We ran LDA on a free-standing 2D crystal of CrSeBr in Pmmn (2-layer slab) and found that its work function is 5.6 eV.
When a (0 1 0)-oriented surface of In5P2Sb3 in Immm (5.8-Å-thick slab) is calculated with BEEF-vdW, the work function is 4.9 eV.
When a (1 0 0)-oriented surface of TiNbMoCo in Imm2 (11.1-Å-thick slab) is calculated with HSE06, the work function is 3.9 eV.
When a film with its surfaces parallel to the (0001) planes of TaNi3 (with a thickness of about 13 Å) is calculated with HSE12, the work function is 5.0 eV.